Relaxed structures from a DFT study of the Te vacancy at the Cd core of the 30° Shockley partial in CdTe (F-43m)

They can include metastable forms and reference structures, such as a clean host or a free molecule. Learned potentials proposed many of the starting structures, and made any amorphous part.

The defect in the dipole's cell (Cd288Te287, charge -1, net moment 1 μB), relaxed in r2SCAN:
575
Lattice="24.8616 -22.7179 1.0841 23.4425 22.7179 -1.3517 0 0 18.5481" pbc="T T T"
Cd 33.195 11.856 -0.673
Cd 17.077 11.774 -0.553
Te 17.111 14.635 -0.552
Te 19.81 7.061 -0.49
Te 27.895 7.087 -0.451
Cd 30.554 8.06 -0.532
Te 22.474 10.849 -0.486
Te 30.525 10.887 -0.55
Cd 25.151 11.806 -0.486
Te 25.168 14.645 -0.461
Cd 19.803 15.567 -0.467
Cd 27.848 15.614 -0.506
Cd 27.992 4.25 -0.359
Cd 22.487 8.003 -0.447
Te 19.866 18.415 -0.379
Te 27.892 18.448 -0.421
Cd 22.558 19.38 -0.369
Te 33.644 3.367 -0.333
Cd 36.499 4.161 -0.235
Te 30.965 -0.455 -0.1
Cd 17.451 0.376 -0.06
Cd 25.537 0.472 -0.143
Cd 33.614 0.532 -0.021
Te 20.365 -4.253 0.122
Cd 23.024 -3.309 0.056
Cd 31.14 -3.296 0.114
Te 36.607 -4.155 0.2
Te 17.769 -8.049 0.339
Cd 36.592 -7.032 0.323
Cd 15.047 -3.251 0.339
Cd 12.422 -7.084 0.607
Cd 39.302 -3.264 0.584
Cd 37.409 1.493 0.554
Te 9.743 -8.046 0.728
Te 12.402 -4.287 0.684
Cd 7.133 -3.283 0.845
Te 47.572 -0.493 0.858
Te 39.547 -0.414 0.924
Cd 44.917 0.469 0.917
Te 7.227 -0.448 0.963
Cd 39.164 4.102 1.049
Cd 4.59 0.503 1.085
Te 4.854 3.339 1.319
Cd 7.58 4.259 1.331
Te 39.845 6.95 1.363
Te 7.645 7.114 1.435
Cd 10.363 7.992 1.548
Cd 34.544 8.095 1.537
Te 13.114 3.183 1.611
Te 34.541 10.91 1.635
Cd 13.062 11.813 1.636
Te 15.757 7.041 1.731
Cd 15.775 4.173 1.78
Cd 32.007 4.297 1.778
Te 31.9 7.119 1.789
Cd 18.437 7.982 1.821
Te 18.436 10.841 1.772
Te 26.503 10.868 1.832
Cd 21.119 11.781 1.831
Cd 29.175 11.832 1.771
Te 21.148 14.629 1.849
Te 29.18 14.663 1.806
Te 21.274 3.304 1.934
Te 23.861 7.081 1.878
Cd 26.531 8.031 1.86
Cd 23.831 15.589 1.862
Te 23.886 18.431 1.944
Cd 26.572 19.405 1.906
Cd 13.59 0.309 1.982
Te 29.364 3.305 1.959
Cd 23.943 4.24 1.967
Te 26.887 -0.484 2.188
Te 35.289 -0.188 2.193
Cd 21.518 0.475 2.169
Cd 29.537 0.472 2.163
Te 18.879 -0.486 2.253
Cd 24.345 -18.445 2.433
Te 24.39 -4.262 2.377
Te 32.592 -4.16 2.43
Cd 19.012 -3.311 2.446
Cd 27.06 -3.321 2.365
Cd 35.251 -3.056 2.44
Te 21.657 -19.418 2.496
Te 24.452 -15.606 2.516
Cd 27.14 -14.646 2.491
Te 27.182 -11.799 2.515
Cd 29.869 -10.846 2.531
Te 21.774 -8.058 2.534
Te 29.889 -7.992 2.487
Cd 24.443 -7.101 2.476
Cd 32.577 -7.03 2.539
Cd 19.059 -14.721 2.592
Te 35.24 -11.855 2.615
Cd 21.776 -10.896 2.557
Te 37.939 -8.031 2.645
Te 16.375 -4.293 2.622
Te 19.107 -11.879 2.652
Cd 16.423 -7.104 2.664
Cd 13.776 -10.865 2.833
Cd 40.632 -7.111 2.839
Te 13.756 -8.053 2.909
Te 40.669 -4.247 2.898
Cd 11.124 -3.281 3.03
Cd 43.378 -3.335 3.012
Cd 8.414 -7.082 3.052
Te 8.439 -4.261 3.145
Te 43.551 -0.488 3.226
Cd 40.93 0.553 3.227
Te 11.186 -0.476 3.326
Cd 8.575 0.535 3.263
Te 3.254 -0.47 3.396
Cd 0.602 0.484 3.449
Te 40.881 3.377 3.36
Cd 43.626 4.256 3.382
Te 8.94 3.348 3.656
Cd 38.66 8.068 3.665
Cd 11.713 4.182 3.86
Te 11.695 7.052 3.89
Te 35.908 7.265 3.913
Cd 14.392 7.965 4.045
Te 14.4 10.841 3.968
Cd 33.184 11.858 3.954
Te 17.213 3.283 4.143
Cd 30.544 8.058 4.111
Te 30.52 10.885 4.087
Cd 17.083 11.783 4.085
Te 17.11 14.644 4.078
Cd 27.849 15.616 4.132
Te 33.162 3.27 4.21
Cd 19.884 4.224 4.243
Te 19.814 7.073 4.153
Te 27.887 7.09 4.184
Cd 22.493 8.008 4.194
Te 22.476 10.853 4.153
Cd 25.154 11.806 4.153
Te 25.17 14.646 4.176
Cd 19.804 15.572 4.165
Te 19.861 18.422 4.239
Te 27.892 18.45 4.214
Te 25.322 3.302 4.295
Cd 27.982 4.258 4.257
Cd 22.555 19.384 4.266
Cd 33.572 0.431 4.351
Te 14.905 -0.507 4.491
Te 22.88 -0.48 4.498
Te 30.913 -0.491 4.486
Cd 25.531 0.471 4.494
Cd 35.515 4.626 4.491
Cd 17.526 0.471 4.574
Te 25.676 -19.398 4.741
Cd 28.377 -18.44 4.724
Te 28.44 -4.255 4.692
Cd 23.03 -3.313 4.689
Cd 31.122 -3.331 4.715
Te 28.474 -15.594 4.805
Cd 23.096 -14.671 4.829
Cd 31.175 -14.663 4.839
Cd 25.813 -10.879 4.828
Te 25.808 -8.036 4.795
Cd 28.489 -7.1 4.792
Te 20.374 -4.267 4.762
Te 36.61 -4.157 4.795
Te 20.41 -15.634 4.905
Te 23.132 -11.831 4.869
Te 31.208 -11.807 4.851
Cd 33.908 -10.893 4.929
Te 33.916 -8.022 4.864
Cd 20.432 -7.095 4.853
Cd 36.592 -7.039 4.936
Cd 15.029 -3.286 4.938
Cd 17.793 -10.882 4.971
Te 17.771 -8.062 4.974
Te 15.119 -11.833 5.133
Cd 12.421 -7.092 5.243
Cd 39.316 -3.37 5.241
Te 12.397 -4.286 5.343
Te 9.739 -8.041 5.363
Cd 7.136 -3.286 5.475
Te 47.559 -0.487 5.493
Cd 44.908 0.48 5.547
Te 7.241 -0.45 5.587
Te 39.61 -0.502 5.567
Cd 4.601 0.503 5.72
Cd 12.498 0.305 5.824
Cd 39.972 4.359 5.843
Te 4.863 3.338 5.95
Cd 7.594 4.252 5.987
Te 39.909 7.161 6.032
Cd 37.193 0.685 6.107
Te 7.648 7.108 6.076
Te 13.033 3.173 6.179
Cd 10.37 7.971 6.227
Te 37.272 3.458 6.288
Cd 34.533 8.157 6.27
Te 34.531 10.957 6.281
Cd 13.053 11.814 6.269
Cd 15.747 4.08 6.44
Te 15.736 6.979 6.372
Te 31.901 7.112 6.428
Te 18.427 10.823 6.409
Cd 29.175 11.83 6.412
Te 29.178 14.659 6.443
Cd 31.879 4.287 6.549
Te 23.863 7.079 6.517
Cd 18.407 7.958 6.462
Cd 26.532 8.028 6.506
Te 26.504 10.864 6.47
Cd 21.11 11.771 6.47
Te 21.143 14.623 6.484
Cd 23.828 15.583 6.499
Cd 26.573 19.403 6.543
Te 21.281 3.301 6.578
Te 29.267 3.287 6.622
Cd 23.948 4.239 6.606
Te 23.885 18.427 6.576
Te 26.89 -0.489 6.819
Te 34.827 -0.516 6.803
Cd 21.524 0.47 6.804
Cd 29.549 0.461 6.794
Te 18.886 -0.48 6.885
Te 21.581 -19.399 7.045
Cd 24.288 -18.455 7.032
Te 24.391 -4.255 7.015
Cd 27.062 -3.324 7.001
Te 24.432 -15.616 7.141
Cd 27.123 -14.665 7.12
Te 27.159 -11.819 7.147
Te 29.846 -8.035 7.121
Cd 24.456 -7.091 7.112
Te 32.496 -4.261 7.062
Cd 35.197 -3.371 7.105
Cd 18.996 -3.31 7.064
Cd 19.152 -14.63 7.244
Cd 21.813 -10.862 7.195
Cd 29.848 -10.885 7.165
Te 21.784 -8.032 7.174
Cd 32.534 -7.118 7.173
Te 35.237 -11.869 7.259
Te 19.137 -11.809 7.291
Te 37.931 -8.031 7.274
Cd 16.425 -7.089 7.289
Te 16.361 -4.281 7.251
Cd 13.786 -10.868 7.464
Te 13.762 -8.054 7.54
Cd 40.632 -7.144 7.486
Te 40.688 -4.281 7.561
Cd 8.409 -7.082 7.692
Cd 43.4 -3.361 7.653
Cd 11.086 -3.222 7.661
Te 8.425 -4.265 7.783
Te 43.583 -0.514 7.867
Cd 8.643 0.427 7.902
Cd 40.964 0.508 7.903
Te 3.253 -0.471 8.027
Cd 0.6 0.485 8.084
Te 11.234 -0.489 8.15
Te 41.149 3.324 8.192
Te 8.92 3.284 8.303
Cd 38.581 8.108 8.369
Cd 11.694 4.04 8.516
Te 11.7 6.957 8.541
Cd 35.865 4.389 8.627
Te 35.895 7.193 8.562
Te 14.39 10.828 8.598
Cd 33.177 11.878 8.617
Cd 14.371 7.952 8.666
Te 30.52 10.885 8.728
Cd 17.075 11.768 8.722
Te 17.108 14.63 8.728
Te 17.208 3.235 8.791
Te 33.279 3.323 8.845
Te 19.814 7.061 8.787
Te 27.89 7.088 8.829
Cd 22.493 7.998 8.835
Cd 30.549 8.058 8.757
Te 22.477 10.845 8.789
Cd 25.156 11.8 8.794
Te 25.171 14.64 8.813
Cd 19.802 15.562 8.803
Cd 27.851 15.61 8.773
Te 25.297 3.294 8.95
Cd 19.866 4.208 8.879
Cd 27.945 4.257 8.949
Te 19.867 18.412 8.888
Te 27.893 18.445 8.852
Cd 22.562 19.376 8.904
Te 14.87 -0.556 8.963
Te 22.877 -0.479 9.139
Te 30.871 -0.51 9.141
Cd 25.533 0.464 9.128
Cd 33.484 0.513 9.123
Cd 17.455 0.377 9.217
Te 25.654 -19.394 9.341
Cd 28.361 -18.447 9.342
Te 28.426 -4.263 9.333
Cd 23.021 -3.312 9.325
Cd 20.399 -18.448 9.441
Te 28.463 -15.601 9.436
Te 25.807 -8.034 9.435
Cd 28.487 -7.106 9.436
Te 20.361 -4.251 9.394
Cd 31.11 -3.35 9.371
Cd 23.134 -14.654 9.475
Cd 31.162 -14.669 9.471
Te 23.146 -11.818 9.51
Te 31.2 -11.815 9.487
Cd 25.826 -10.874 9.47
Te 33.908 -8.034 9.505
Cd 20.429 -7.078 9.493
Te 36.617 -4.204 9.471
Te 20.456 -15.615 9.553
Cd 17.801 -10.859 9.619
Cd 33.898 -10.897 9.563
Te 17.767 -8.04 9.61
Cd 36.596 -7.085 9.59
Cd 15.05 -3.249 9.612
Te 15.121 -11.796 9.78
Cd 12.427 -7.085 9.878
Cd 39.328 -3.374 9.888
Te 9.741 -8.028 10.005
Te 12.405 -4.286 9.957
Cd 7.135 -3.288 10.123
Te 47.571 -0.496 10.132
Te 7.229 -0.452 10.236
Te 39.604 -0.507 10.226
Cd 44.917 0.464 10.203
Cd 4.594 0.502 10.354
Te 4.842 3.339 10.578
Cd 7.57 4.254 10.6
Cd 39.953 4.371 10.555
Te 7.639 7.108 10.706
Te 39.922 7.175 10.671
Cd 10.358 7.983 10.821
Cd 37.235 0.74 10.872
Te 13.114 3.182 10.885
Te 37.26 3.499 10.914
Cd 34.544 8.13 10.9
Te 34.536 10.94 10.917
Cd 13.059 11.796 10.911
Te 15.754 7.042 11.005
Te 18.434 10.839 11.048
Cd 15.775 4.173 11.054
Te 31.907 7.111 11.069
Cd 18.435 7.98 11.095
Te 26.51 10.862 11.113
Cd 21.118 11.777 11.103
Cd 29.184 11.824 11.063
Te 21.147 14.625 11.12
Te 29.184 14.656 11.085
Cd 23.831 15.584 11.134
Te 21.285 3.306 11.221
Cd 31.944 4.288 11.179
Te 23.87 7.078 11.161
Cd 26.543 8.024 11.157
Te 23.889 18.425 11.214
Cd 26.575 19.403 11.179
Cd 13.591 0.308 11.257
Te 29.316 3.291 11.26
Cd 23.959 4.237 11.277
Cd 21.527 0.476 11.45
Te 18.886 -0.481 11.53
Te 26.878 -0.489 11.464
Te 34.854 -0.505 11.45
Cd 29.53 0.463 11.456
Cd 27.056 -3.323 11.642
Cd 24.381 -18.447 11.693
Te 24.385 -4.254 11.651
Te 32.494 -4.263 11.71
Cd 19.017 -3.306 11.722
Te 21.696 -19.42 11.751
Te 24.457 -15.608 11.788
Cd 27.144 -14.658 11.764
Te 27.17 -11.814 11.789
Cd 21.817 -10.856 11.833
Cd 29.858 -10.883 11.807
Te 21.783 -8.027 11.809
Te 29.849 -8.034 11.762
Cd 24.454 -7.088 11.751
Cd 32.538 -7.121 11.819
Cd 35.188 -3.367 11.762
Cd 19.166 -14.624 11.883
Te 35.235 -11.865 11.889
Te 19.143 -11.803 11.93
Te 37.935 -8.049 11.927
Cd 16.427 -7.097 11.94
Te 16.379 -4.286 11.897
Cd 13.78 -10.859 12.118
Cd 40.63 -7.137 12.132
Te 13.76 -8.047 12.182
Te 40.677 -4.274 12.22
Cd 8.419 -7.09 12.345
Cd 43.392 -3.363 12.294
Cd 11.125 -3.285 12.304
Te 8.441 -4.268 12.424
Te 43.565 -0.516 12.508
Cd 8.575 0.534 12.537
Te 11.186 -0.478 12.6
Cd 40.938 0.507 12.605
Te 3.265 -0.472 12.667
Cd 0.617 0.484 12.717
Te 8.933 3.348 12.927
Te 41.188 3.323 12.854
Cd 38.608 8.098 13.032
Cd 11.707 4.181 13.132
Cd 35.855 4.426 13.233
Te 11.69 7.051 13.165
Te 35.909 7.224 13.204
Te 14.395 10.839 13.248
Cd 14.388 7.963 13.32
Cd 33.207 11.831 13.279
Te 17.212 3.283 13.418
Te 19.814 7.073 13.428
Cd 30.577 8.04 13.414
Te 22.475 10.854 13.427
Te 30.534 10.871 13.373
Cd 17.08 11.776 13.363
Cd 25.153 11.806 13.428
Te 17.111 14.635 13.369
Cd 19.807 15.56 13.441
Cd 27.849 15.615 13.406
Te 33.294 3.321 13.496
Cd 19.883 4.224 13.521
Te 27.912 7.081 13.475
Cd 22.493 8.009 13.47
Te 25.169 14.646 13.45
Te 19.872 18.407 13.521
Te 27.893 18.449 13.488
Cd 22.563 19.377 13.54
Te 25.366 3.31 13.6
Cd 28.043 4.247 13.623
Te 14.905 -0.506 13.767
Te 22.897 -0.469 13.779
Te 30.89 -0.497 13.781
Cd 17.527 0.471 13.849
Cd 25.552 0.477 13.786
Cd 33.522 0.515 13.783
Te 25.687 -19.397 14.015
Cd 28.387 -18.443 13.997
Te 20.381 -4.254 14.04
Te 28.426 -4.256 13.972
Cd 23.038 -3.302 13.97
Cd 31.107 -3.333 14.017
Cd 20.422 -18.437 14.09
Te 28.477 -15.597 14.082
Cd 31.178 -14.669 14.116
Cd 23.138 -14.649 14.115
Te 23.151 -11.813 14.148
Te 31.206 -11.815 14.13
Cd 25.829 -10.869 14.108
Te 25.808 -8.029 14.073
Te 33.913 -8.04 14.146
Cd 20.44 -7.08 14.135
Cd 28.487 -7.099 14.075
Te 36.622 -4.195 14.112
Te 20.462 -15.606 14.194
Cd 33.908 -10.908 14.21
Cd 36.594 -7.069 14.23
Cd 15.03 -3.286 14.215
Cd 17.803 -10.86 14.262
Te 17.777 -8.042 14.253
Te 15.128 -11.8 14.42
Cd 12.423 -7.096 14.521
Cd 39.323 -3.289 14.537
Te 12.398 -4.289 14.618
Te 9.747 -8.063 14.651
Cd 7.136 -3.287 14.751
Te 47.589 -0.497 14.76
Cd 44.942 0.472 14.814
Te 7.244 -0.452 14.862
Te 39.482 -0.445 14.877
Cd 4.604 0.505 14.995
Cd 12.496 0.303 15.098
Te 4.864 3.339 15.229
Cd 39.945 4.331 15.206
Cd 7.596 4.253 15.263
Te 39.924 7.159 15.335
Te 7.649 7.109 15.356
Te 13.028 3.173 15.451
Te 37.245 3.591 15.523
Cd 10.371 7.973 15.505
Te 15.732 6.978 15.646
Cd 34.608 8.03 15.612
Te 34.558 10.864 15.58
Cd 13.055 11.819 15.553
Cd 15.741 4.079 15.711
Te 31.939 7.09 15.728
Cd 18.403 7.956 15.735
Te 18.426 10.82 15.686
Te 26.505 10.867 15.744
Cd 21.108 11.771 15.743
Cd 29.177 11.829 15.686
Te 29.178 14.659 15.717
Te 23.867 7.082 15.791
Cd 26.538 8.03 15.779
Te 21.144 14.622 15.762
Cd 23.827 15.584 15.772
Cd 26.574 19.403 15.817
Te 21.286 3.304 15.853
Te 29.458 3.319 15.936
Cd 23.954 4.241 15.887
Cd 32.15 4.267 15.94
Te 23.887 18.427 15.855
Te 26.927 -0.465 16.111
Te 34.825 -0.489 16.12
Cd 21.527 0.472 16.08
Cd 29.591 0.486 16.115
Cd 37.265 0.866 16.098
Te 18.889 -0.478 16.16
Cd 24.362 -18.447 16.344
Te 32.494 -4.254 16.346
Te 24.404 -4.241 16.295
Cd 18.997 -3.308 16.343
Cd 27.076 -3.303 16.288
Te 21.679 -19.417 16.418
Te 24.454 -15.608 16.43
Cd 27.14 -14.656 16.402
Te 27.167 -11.811 16.428
Cd 29.854 -10.877 16.443
Te 29.848 -8.029 16.399
Cd 24.464 -7.077 16.393
Cd 32.535 -7.107 16.449
Cd 35.183 -3.322 16.386
Cd 19.147 -14.626 16.522
Te 35.239 -11.868 16.543
Cd 21.823 -10.852 16.472
Te 21.793 -8.022 16.453
Te 16.362 -4.281 16.528
Te 19.151 -11.802 16.569
Te 37.932 -8.027 16.571
Cd 16.423 -7.09 16.571
Cd 13.775 -10.867 16.751
Te 13.759 -8.054 16.822
Cd 40.628 -7.119 16.764
Te 40.683 -4.259 16.843
Cd 43.401 -3.365 16.927
Cd 11.085 -3.223 16.935
Cd 8.412 -7.086 16.969
Te 8.425 -4.268 17.058
Te 43.626 -0.528 17.122
Cd 8.642 0.429 17.177
Cd 40.999 0.455 17.163
Te 3.261 -0.471 17.302
Te 11.232 -0.49 17.425
Cd 0.608 0.484 17.361
Te 41.11 3.275 17.537
Te 8.921 3.286 17.579
Cd 38.56 8.104 17.68
Cd 11.695 4.042 17.791
Te 11.702 6.959 17.818
Te 35.957 7.004 17.9
Cd 14.372 7.954 17.942
Te 14.393 10.83 17.877
Te 17.201 3.233 18.061
Cd 19.856 4.209 18.145
Te 14.867 -0.558 18.236
Te 25.332 3.304 18.214
Te 22.883 -0.475 18.414
Cd 28.382 -18.442 18.633
Te 28.458 -4.236 18.612
Te 25.682 -19.397 18.66
Cd 20.33 -18.458 18.741
Te 28.473 -15.594 18.719
Cd 25.826 -10.866 18.749
Te 25.82 -8.024 18.712
Cd 28.499 -7.082 18.716
Te 20.445 -15.626 18.827
Cd 23.121 -14.658 18.753
Cd 31.17 -14.656 18.75
Te 23.147 -11.82 18.788
Te 31.207 -11.802 18.766
Cd 33.903 -10.876 18.843
Te 33.914 -8.011 18.781
Cd 20.429 -7.08 18.772
Cd 17.801 -10.87 18.896
Te 15.124 -11.805 19.057
